First-principles data

Formula; System; Theory; Remark; Lower bound on log10 of the Ru(0001):hydroxylated SiC uptake-rate ratio at 150 °C; Lower bound on log10 of the Ru(0001):hydroxylated SiC uptake-rate ratio at 250 °C; Lower bound on log10 of the Ru(0001):hydroxylated SiC uptake-rate ratio at 350 °C; Upper limit of lg of the ratio of uptake rates, Ru(0001) over hydroxylated SiC, at 150 °C; Upper limit of lg of the ratio of uptake rates, Ru(0001) over hydroxylated SiC, at 250 °C; Upper limit of lg of the ratio of uptake rates, Ru(0001) over hydroxylated SiC, at 350 °C
bare Ru(0001) versus 4H-SiC(0001), with one OH on each top Si atom; initial uptake of (1-ethyl-1,4-cyclohexadiene)(ethylbenzene)ruthenium with no inhibitor, gas-phase precursor at a pressure of 10 Pa; transition-state theory on rev-vdW-DF2//r2SCAN+rVV10 (no better than guessing on published processes); "this method missed its lab check on sticking probabilities; first steps on ideal surfaces, not a film's selectivity; the limits are for a further step that takes 1 s or no time; this approach missed its lab check on selectivity; uptake on Ru(0001) may be too high; uptake on hydroxylated SiC is rough"; 19.9; 17.1; 15.2; 27.8; 25.4; 22.2